With rigid-ion Morse (force field), we obtain for NiO [Fm-3m, no. 225] (under biaxial strain of +0.8% in the (001) plane) (remark: not the ground state) a min. optical phonon freq. at Γ (imag. as negative) of 326.6 cm^-1.
With LDA, we obtain for C38H22 [P21/c] (at 0.5 GPa) a calculated band gap of 1.23 eV.
With r2SCAN, we obtain for BAl2P2As [P3m1, no. 156] a polycrystalline transverse sound velocity of 4.457 km s⁻¹ and a Debye temperature (elastic) of 558.5 K.
Calculations on In5AuY3 [P-62m, no. 189] with WC yield an electronic density of states near the Fermi level (within about 0.2 eV) of 0.454 states/eV per atom.